We ran PBEsol on HSE06 geometries on Li_Ga-Sc_Ga in gallium mononitride (charge -1, spin 1/2, about C1 symmetry, nucleus: Ga with 4 N at 1.93 to 1.95 Å, 1.94 Å from the atom with the most spin, the lower in isotropic coupling's size of 2 such) (remark: the isotropic part lacks core polarization) and found that its isotropic ⁶⁹Ga hyperfine coupling a is -71.7 MHz and its axial ⁶⁹Ga hyperfine coupling b (A∥ = a + 2b) is -1.33 MHz.